Calculated properties

a mean-field microkinetic model on optB88-vdW//rev-vdW-DF2 (worse than guessing on published processes) predicts that thermal ALD of Ir on Ir(111) using sequential pulses of Ir(EtCp)(CHD), NH3 and H2 (doses: 10 Pa for 2 s then 100 Pa for 10 s then 100 Pa for 10 s, with 5 s purges, chd: 1,3-cyclohexadiene) (remark: this model missed its lab check; the model has no sink for the precursor's carbon, so any that stays limits growth; self-limited growth) has a net Ir deposition per ALD cycle at 400 °C of 1.7 atoms/nm².